DFT results

We ran r²SCAN + SOC + Boltzmann transport with a constant relaxation time on FeB-type NiY (space group Pnma) (r2SCAN structure, axes b < c < a) (remark: the same calculation in r2SCAN missed its lab check on Hall coefficients for a constant mean free path; a component's sign depends on the scattering that is assumed; so anisotropic that a polycrystal's value can lie far from the mean) and found that its ordinary Hall coefficient for B ∥ a and ω_cτ ≪ 1 at 295 K (R_H < 0 for electrons) is 2.24 ×10⁻¹⁰ m³/C, its low-field Hall coefficient R_0 for H ∥ b at T = 295 K is -1.43 ×10⁻¹⁰ m³/C, its low-field ordinary Hall coefficient R_H at 295 K for B ∥ c is 3.21 ×10⁻¹⁰ m³/C and its direction-averaged ordinary low-field Hall coefficient R_H at 295 K (negative for electrons) is 1.34 ×10⁻¹⁰ m³/C. We ran RPBE//rev-vdW-DF2 on Co(CO)₃(NO)* dissociation into Co(CO)₂(NO)* and CO* on Co(0001) (remark: this method puts whole depositions too far uphill; a ligand is bound by another atom than usual) and found that its reaction energy with each species adsorbed separately is -0.72 eV. When an adatom of Sn on free-standing puckered monolayer SnSe is calculated with dielectric-dependent range-separated hybrid r²SCAN, the preferred charge state when the Fermi level lies at the middle of the band gap is 0.00 e, the most positive stable charge state is 2 e and the minimum stable charge state is -2 e. When an O atom (bonded to 2 Ga and 1 Zn; 3.19 Å from the defect) at an O vacancy (charge 0; the missing O was bonded to 1 In, 1 Ga and 2 Zn; nearest metals Ga at 1.6 Å, Zn at 1.9 Å, Zn at 2.5 Å, In at 2.5 Å and Ga at 3.5 Å) in InGaZnO₄ (amorphous, quench rate = 3 K/ps) is calculated with r²SCAN (remark: such values missed their lab check; a learned potential made the glass), the ¹⁷O C_Q is 4.14 MHz and the electric-field-gradient (EFG) asymmetry η is 0.45. When diffusion of the Ti vacancy along the metastable form of the coincidence interface of C54 TiSi2(001) with N-terminated wurtzite AlN(000-1) (matched at 4:9 surface cells, rotated by 0.1°, AlN strained by 2.5% and 1.9%, with a the shortest axis and c the longest) is calculated with GGA-PBEsol (remark: the same calculation in r2SCAN missed its lab check; an idealized interface; the clean interface may be only metastable), the migration barrier along [110] is 2.18 eV, the migration energy in the plane, orthogonal to [110] is 2.18 eV, the excess migration barrier over bulk for the easiest direction is -1.66 eV and the migration barrier in the easiest direction minus the bulk's, plus the segregation energy is -4.06 eV. We ran HSE06 ΔSCF on r²SCAN+rVV10 geometries on a surface O atom (bonded to Hf, and to Mo of the adsorbate; 0.8 Å below the adsorbate-free surface's top heavy atom) beside intact adsorbed MoF6 on amorphous HfO2 with 6.7 OH per nm² (coverage 0.84 per nm²) (remark: its lab check passed, but had no case like this; one small patch, and a learned potential made the glass; partly dissociated, with a bond stretched by over 18%; a bond of the surface opens; less sure, as electrons probably drifted into a level that the hole pulls down) and found that its O 1s core ionization energy (relative to the vacuum level of the surface with no adsorbate, calibrated using one experimental peak) is 536.35 eV and its O 1s chemical shift referenced to the substrate's own O 1s line is 2.00 eV. When the reaction O-SiMe2(NMe2)* + H2O2 → O-SiMe(NMe2)(OMe)* + H2O (oxidant's insertion; following O-H* + SiMe2(NMe2)2 → O-SiMe2(NMe2)* + HNMe2; the grafted Si is bonded to one O of the surface) on α-cristobalite SiO2(101) with 4.9 single silanols per nm² (1.63 nm² cell) is calculated with r²SCAN+rVV10 (remark: a structure isn't fully relaxed), the change in activation energy on including ZPE, with the adsorbed state as the initial state is -0.09 eV and the ZPE correction to the transition state energy, referenced to the separated reactants is -0.01 eV. When one CO2 molecule in organosilicate glass (SiCOH) with 25% of its bridges as Si-CH₂-Si (Si₃₂C₁₆O₄₈H₃₂ model) (at one cell's bottleneck, in a ring of 9 Si, 1 C and 8 O atoms, centred 2.24 Å from the nearest atom of the undisturbed glass, closest contact O to H 2.08 Å) is calculated with r²SCAN+rVV10 (remark: the glass is a bond-switching model; a lower path may be missing), the jump distance is 2.0 Å, the maximum net displacement of a glass atom in the jump over the barrier is 1.5 Å, the diffusion barrier of that individual hop from its less stable site, with coarser settings is 0.28 eV and the activation energy for that single hop out of the deeper well (coarser computational settings) is 0.75 eV. When a gadolinium substitutional on silicon in 3C-CSi (charge -1, no free-carrier scattering, 1e20 defects/cm³) is calculated with HSE06 (partly with r²SCAN force constants) + T-matrix and Boltzmann transport (remark: the same calculation in r2SCAN missed its lab check on dopants that give free carriers; the defect's scattering is probably a little low; from a small supercell, whose images affect the defect strongly), the lattice contribution to the thermal conductivity at 200 K is 203 W/mK, the lattice contribution to the thermal conductivity at 400 K is 147 W/mK and the lattice contribution to the thermal conductivity at 600 K is 113 W/mK. When a dangling bond of O3≡Ge• type near the Ge(001)/GeO₂ interface (3.7 Å into the amorphous GeO2 from interface 2, total charge 0, reaction: Ge-H + H′2 → Ge-H′ + HH′) is calculated with RPBE (remark: one path at one site in one model; not checked against measurements), the E_TS − E_IS is 3.32 eV. We ran HSE06+D3(BJ)//r²SCAN+rVV10 on the AlN(101̄0)-supported Ag_4 cluster (bare support) (lowest form found, unreacted with the surface) (remark: the same calculation in r2SCAN+rVV10 missed its lab check) and found that its energy gain per atom on clustering of isolated adatoms (positive if clustering is favorable) is 0.68 eV, its mean adsorption energy per atom relative to free atoms (positive = exothermic) is 2.25 eV and its dissociation energy into adsorbed 2-atom and 2-atom clusters is 0.31 eV. We ran HSE on a vacancy of Hf next to a vacancy of O in HfZrO4 (space group Pc) (polar orthorhombic phase, Hf and Zr in alternate (001) planes, charge -1, spin 1/2, on the O site with 2 Hf and 1 Zr at a mean 2.11 Å, about C1 symmetry, nucleus: O with 2 Zr at 2.10 Å, 1 O at 2.22 Å and 1 Hf at 2.70 Å, with the most spin) (remark: this charge is never the stable one) and found that its principal component of A(¹⁷O) with the smallest absolute value is 63.3 MHz, its ¹⁷O principal hyperfine coupling constant (middle by magnitude) is 64.7 MHz, its ¹⁷O HFC principal value A_ii (greatest in magnitude) is -257 MHz and its A_iso^core(¹⁷O) is 92.8 MHz.